Calculated properties

BaGaF5 [P2_12_12_1, No. 19], positive charge carriers (holes) by r2SCAN + SOC (remark: The holes are so heavy that they may hop rather than move in bands, which the calculation assumes) => S (900 K, doping 1e+18 cm⁻³) 914 μV K⁻¹, S (900 K, doping 1e+19 cm⁻³) 716 μV K⁻¹, S (900 K, doping 1e+20 cm⁻³) 517 μV K⁻¹, S (900 K, doping 1e+21 cm⁻³) 319 μV K⁻¹
Cs3As5O9 [P31m, No. 157], electron carriers by r2SCAN + SOC => S (900 K, doping 1e+18 cm⁻³) -599 μV K⁻¹, S (900 K, doping 1e+19 cm⁻³) -402 μV K⁻¹, S (900 K, doping 1e+20 cm⁻³) -213 μV K⁻¹, S (900 K, doping 1e+21 cm⁻³) -76 μV K⁻¹
ordered Ba0.5Ca0.5As [P-6m2, No. 187], electron carriers by HSE06 + SOC => S (900 K, doping 1e+18 cm⁻³) -236 μV K⁻¹, S (900 K, doping 1e+19 cm⁻³) -296 μV K⁻¹, S (900 K, doping 1e+20 cm⁻³) -154 μV K⁻¹
SnPO3F (tin(II) monofluorophosphate) [P2_1/c, No. 14], positive charge carriers (holes) by HSE06 + SOC => S (900 K, doping 1e+18 cm⁻³) 729 μV K⁻¹, S (900 K, doping 1e+19 cm⁻³) 530 μV K⁻¹, S (900 K, doping 1e+20 cm⁻³) 334 μV K⁻¹, S (900 K, doping 1e+21 cm⁻³) 148 μV K⁻¹
BaSrAg2P2 [P-3m1, No. 164], electron carriers by HSE06 + SOC => S (900 K, doping 1e+18 cm⁻³) 74 μV K⁻¹, S (900 K, doping 1e+19 cm⁻³) -459 μV K⁻¹, S (900 K, doping 1e+20 cm⁻³) -329 μV K⁻¹, S (900 K, doping 1e+21 cm⁻³) -138 μV K⁻¹
α-Bi2O2(SeO3), positive charge carriers (holes) by r2SCAN + SOC => S (900 K, doping 1e+18 cm⁻³) 728 μV K⁻¹, S (900 K, doping 1e+19 cm⁻³) 530 μV K⁻¹, S (900 K, doping 1e+20 cm⁻³) 332 μV K⁻¹, S (900 K, doping 1e+21 cm⁻³) 138 μV K⁻¹
beta-tantalum oxynitride, positive charge carriers (holes) by HSE06 + SOC => S (900 K, doping 1e+18 cm⁻³) 839 μV K⁻¹, S (900 K, doping 1e+19 cm⁻³) 641 μV K⁻¹, S (900 K, doping 1e+20 cm⁻³) 443 μV K⁻¹, S (900 K, doping 1e+21 cm⁻³) 248 μV K⁻¹
AgGa5Te8 [C2, No. 5], electron carriers by r2SCAN + SOC (remark: The undoped crystal's own electrons and holes change the coefficient by 10 μV/K or more up to 10¹⁹ per cm³ at 600 K and up to 10¹⁹ at 900 K, and the second set's often at heavier doping and lower temperature too. Those values hang on the gap, and on giving electrons and holes the same relaxation time. r2SCAN usually makes a gap too narrow. HSE06 gives these bands a gap of 0.56 eV) => S (900 K, doping 1e+18 cm⁻³) -128 μV K⁻¹, S (900 K, doping 1e+19 cm⁻³) -184 μV K⁻¹, S (900 K, doping 1e+20 cm⁻³) -140 μV K⁻¹
ZnInAlTeSe3 [P1, No. 1], electron carriers by HSE06 + SOC => S (900 K, doping 1e+18 cm⁻³) -448 μV K⁻¹, S (900 K, doping 1e+19 cm⁻³) -260 μV K⁻¹, S (900 K, doping 1e+20 cm⁻³) -137 μV K⁻¹
BaSb3 [C2/m, No. 12], electron carriers by r2SCAN + SOC (remark: The undoped crystal's own electrons and holes change the coefficient by 10 μV/K or more up to 10²⁰ per cm³ at 300 K, up to 10²¹ at 600 K and up to 10²¹ at 900 K, and the second set's often at heavier doping and lower temperature too. Those values, of which some even have their sign reversed, hang on the overlap, and on giving electrons and holes the same relaxation time. r2SCAN can close a real gap. HSE06 gives these bands no gap) => S (900 K, doping 1e+18 cm⁻³) -12 μV K⁻¹, S (900 K, doping 1e+19 cm⁻³) -12 μV K⁻¹, S (900 K, doping 1e+20 cm⁻³) -17 μV K⁻¹, S (900 K, doping 1e+21 cm⁻³) -55 μV K⁻¹
La2SiO4(CO3) [P-1, No. 2], positive charge carriers (holes) by HSE06 + SOC => S (900 K, doping 1e+18 cm⁻³) 758 μV K⁻¹, S (900 K, doping 1e+19 cm⁻³) 560 μV K⁻¹, S (900 K, doping 1e+20 cm⁻³) 362 μV K⁻¹, S (900 K, doping 1e+21 cm⁻³) 169 μV K⁻¹
Mg3BN3 (magnesium boron nitride) [P6_3/mmc, No. 194], electron carriers by HSE06 + SOC => S (900 K, doping 1e+18 cm⁻³) -508 μV K⁻¹, S (900 K, doping 1e+19 cm⁻³) -312 μV K⁻¹, S (900 K, doping 1e+20 cm⁻³) -133 μV K⁻¹
Cu2CdO4 [I4_1/amd, No. 141], electron carriers by HSE06 + SOC => S (900 K, doping 1e+18 cm⁻³) -765 μV K⁻¹, S (900 K, doping 1e+19 cm⁻³) -567 μV K⁻¹, S (900 K, doping 1e+20 cm⁻³) -370 μV K⁻¹, S (900 K, doping 1e+21 cm⁻³) -182 μV K⁻¹
chalcopyrite-type zinc silicon phosphide, electron carriers by r2SCAN + SOC => S (900 K, doping 1e+18 cm⁻³) -645 μV K⁻¹, S (900 K, doping 1e+19 cm⁻³) -448 μV K⁻¹, S (900 K, doping 1e+20 cm⁻³) -257 μV K⁻¹, S (900 K, doping 1e+21 cm⁻³) -103 μV K⁻¹
RbBe2(BO3)F2 (RBBF) [R-3c, No. 167], electron carriers by r2SCAN + SOC => S (900 K, doping 1e+18 cm⁻³) -564 μV K⁻¹, S (900 K, doping 1e+19 cm⁻³) -366 μV K⁻¹, S (900 K, doping 1e+20 cm⁻³) -181 μV K⁻¹
LaSb3O9 [Cmcm, No. 63], electron carriers by r2SCAN + SOC => S (900 K, doping 1e+18 cm⁻³) -513 μV K⁻¹, S (900 K, doping 1e+19 cm⁻³) -317 μV K⁻¹, S (900 K, doping 1e+20 cm⁻³) -140 μV K⁻¹